First-principles data

gaseous La(NHMe)3⁺, doublet, rearranged, cation of: tris(methylamido)lanthanum by ωB97X-D3(BJ) → shortest La-N distance 2.219 Å